| Crystal | Symmetry | Method | Remark | Enthalpy of mixing ΔH_mix from the P63/m end members Ge3N4 and Sn3N4 [meV per atom] |
|---|---|---|---|---|
| monoclinic SnGe2N4 | #11 | DFT (PBE) | doubtful: it includes the strain energy of another functional's geometry | 35.65 |